{"formula": "C2 Cr1 Mo3 N2 (112̄0)", "sg": "P3m1", "case": "5.6 Å thick layer", "xc": "DFT-PBEsol", "surface energy γ [J/m^2]": 3.13}
{"formula": "VTaC2", "sg": "P3", "case": "neutral C interstitial, 36-atom cell", "xc": "DFT-HSE06", "near-Fermi-level density of states (DOS, window half-width ≈ 0.4 eV) [states/eV per atom]": 0.292}
{"formula": "CuAgAl2Te4", "sg": "I-4", "xc": "PBE0", "volume per atom [Å^3/atom]": 29.1}
{"formula": "Cu2Sb-type MnAlGe", "sg": "P4/nmm", "case": "As substituting for Al, 1 in 8", "xc": "DFT-r2SCAN", "ΔE_sub [eV]": 1.22}